Within r²SCAN+rVV10, hexagonal Hf(0001) on top of hexagonal CuS(0001) is found to have an ideal work of separation (W$_{sep}$) of 3.21 J m-2, a d$_{min}$ (film–substrate) of 2.44 Å and a contact potential difference (CPD) of -1.11 eV.
fcc Ag(111) on top of orthorhombic TiGe$_{2}$(001), coincidence cell 2 was studied in r²SCAN+rVV10, where its ideal work of separation (W$_{sep}$) equals 2.09 J m-2, its d$_{min}$ (film–substrate) equals 2.75 Å and its contact potential difference (CPD) equals 0.623 eV.
cubic LaSn$_{3}$(100) on top of tetragonal SnO$_{2}$(100) was studied in r²SCAN+rVV10 (remark: this method failed a lab check: work of separation), where its ideal work of separation (W$_{sep}$) equals 1.89 J m-2.
tetragonal KGa$_{3}$(112) on top of chalcopyrite CuAlTe$_{2}$(001) was studied in r²SCAN+rVV10, where its ideal work of separation (W$_{sep}$) equals 0.853 J m-2, its d$_{min}$ (film–substrate) equals 2.49 Å and its interface dipole barrier equals -1.98 eV.